Calculated properties

Cd4HgO5 (I4/m) by GGA-PBEsol -> lowest ω_opt(Γ) (< 0 if imaginary) 79.47 cm-1
tetragonal beryllium cadmium selenide BeCd4Se5 (I-4, tetragonal), same cell size and shape as BeHg4Se5 by HSE -> computed minimum direct band gap 1.879 eV